First-principles data

r2SCAN+rVV10 gives the etch step (*O)3Ti(OH) + HF(g) + H2O(g) → (*O)3TiF + H2O(g) + H2O(g) (HF replacing OH, with H2O as the proton's relay; Ti in place of the reacting Si atom) on single-silanol-terminated (101) surface of α-cristobalite SiO2 with a hydroxyl density of 4.9 nm⁻² (lateral cell size: 1.63 nm²) a d(Ti–F) of the new bond in the product of 1.76 Å.

r2SCAN + spin-orbit coupling + Boltzmann transport predicts that Rh2P (Fm-3m) (remark: the same calculation in r2SCAN missed its lab check) has an intrinsic (phonon-limited) resistivity ρ at 295 K of 3.96 micro-ohm cm, an intrinsic (phonon-limited) resistivity ρ at 373 K of 5.17 micro-ohm cm and an intrinsic (phonon-limited) resistivity ρ at 673 K of 9.70 micro-ohm cm.

transition-state theory on rev-vdW-DF2//r2SCAN+rVV10 gives Si2H6 adsorbed on amorphous Si2N2O with 1.7 NH2, 3.4 OH and 3.4 NH per nm² (1.18 nm² cell) (remark: not checked against measurements; one patch of a glass that a learned potential made; the slab has a lower form) a k_B T² d ln k_des/dT for molecular desorption at 250 °C of 0.30 eV, a log10 k_des (k_des in s⁻¹) for desorption of the intact molecule at 150 °C of 12.0 and a log10 k_des (k_des in s⁻¹) for desorption of the intact molecule at 250 °C of 12.7.

binary-encounter-Bethe (BEB) theory on Hartree-Fock orbitals with an ωB97M-V threshold gives gaseous Ag(PF3) (name: (trifluorophosphine)silver) (remark: not checked against measurements; Hartree-Fock's electronic state may differ from DFT's) a total electron impact ionisation cross-section at 8 eV of 0.348 Å², a total electron impact ionisation cross-section at 10 eV of 0.881 Å², a total electron impact ionisation cross-section at 12 eV of 1.30 Å², a total electron impact ionisation cross-section at 15 eV of 1.93 Å², a total electron impact ionisation cross-section at 20 eV of 3.34 Å² and a total electron impact ionisation cross-section at 30 eV of 6.07 Å².

PBE0-D3(BJ)//ωB97X-D3(BJ) gives the gas-phase ion-pair formation e⁻ + In(C5Me5)Me2 → InMe2⁺ + C5Me5⁻ + e⁻ (remark: not checked against measurements) a thermochemical threshold E_th(0 K) of 6.79 eV.

optB88-vdW on rev-vdW-DF2 geometries gives an ordered monolayer of the thiol C2H6S (R-SH → RS* + ½ H2, R = ethyl) on clean tantalum (110) surface (packing density 4.35 molecules/nm², 1 per supercell) (remark: not checked against measurements; noisy by about 0.05 eV) a φ (uncoated substrate) of 4.99 eV.

transition-state theory on PBE0-D3(BJ) predicts that the gas-phase reaction SbH2(SH) → SbH + H2S (remark: not checked against measurements; the products need a change of spin) has a log10(k∞/s⁻¹) at 200 °C of -4.9, a log10(k∞/s⁻¹) at 300 °C of -1.6 and a log10(k∞/s⁻¹) at 400 °C of 0.6.

r2SCAN+rVV10 gives an orthorhombic (Pca2_1) Hf0.5Zr0.5O2(001) ferroelectric capacitor with Mo(110) electrodes at zero bias (10 cation planes thick, ordered alloy, bcc Mo strained to fit the film, abrupt single-domain model, polarization counted from cubic fluorite, at the interface that the polarization points away from) (remark: not checked against measurements) an interfacial O–Mo contact density (O in the film, Mo in the electrode) of 18.9 per nm², a closest O(film)···Mo(electrode) contact of 2.07 Å, an average O(film)–Mo(electrode) contact distance of 2.18 Å, an interfacial Hf–Mo contact density (Hf in the film, Mo in the electrode) of 12.6 per nm², a closest Hf(film)···Mo(electrode) contact of 2.93 Å and an average Hf(film)–Mo(electrode) contact distance of 3.41 Å.

r2SCAN ΔSCF predicts that an O atom (neighbours Zn at 1.98 Å (which has 5 O), In at 2.19 Å (5 O), In at 2.24 Å (6 O), In at 2.37 Å (6 O); 2.38 Å from the defect) at an O vacancy (charge +2; the missing O was bonded to 2 In and 1 Zn; nearest metals In at 2.1 Å, Zn at 2.2 Å, In at 2.6 Å, In at 3.3 Å and In at 3.4 Å) in amorphous In-Ga-Zn-O (In:Ga:Zn = 10:1:1) (remark: not checked against measurements; a learned potential made the glass; without the cell's charged background, about 0.2 eV higher per unit of positive charge) has an O 1s core-level shift (CLS) from the mean O binding energy in the pristine film of -0.28 eV.

harmonic transition-state theory on RPBE//rev-vdW-DF2 predicts that the dissociation of adsorbed Al(CH3CH(CH2)CH3)I2 into adsorbed Al(CH3CH(CH2)CH3)I and I on Al/Sc-terminated Al3Sc(111) has a log10 of the rate constant of the forward reaction in s⁻¹ at 200 °C of 11.1, a log10 of the rate constant of the forward reaction in s⁻¹ at 300 °C of 11.3, a log10 of the rate constant of the forward reaction in s⁻¹ at 400 °C of 11.5, a log10 k_b (s⁻¹ per site, unit coverages) at 300 °C of 9.2 and a reactive sticking coefficient at 300 °C (log10) of 0.0.

r2SCAN+rVV10 gives (Sc, Cl) co-doped rutile TiO2 with 1 Sc replacing Ti and 1 Cl replacing O in 8 formula units (stress-free Cm structure, most stable atomic arrangement found) (remark: not checked against measurements) an average bond length d_av of Ti of 1.932 Å, a shortest bond distance involving titanium of 1.783 Å, an ECN of Ti of 5.2, a maximum displacement of titanium atoms from their ideal sites of 0.39 Å, an average bond length d_av of Sc of 2.117 Å and a shortest bond distance involving scandium of 2.098 Å.

RPBE on rescaled r2SCAN geometries predicts that a freestanding 0.16 nm thick membrane with (100) surface orientation, made of molybdenum (Im-3m) (1 monolayer) (remark: not checked against measurements; the relaxation wasn't fully converged) has an energy ΔE above the bulk crystalline phase (T = 0 K) of 4.489 eV/atom and an effective surface energy γ_eff at 0 K (excess energy per nominal area) of 3.57 J/m^2.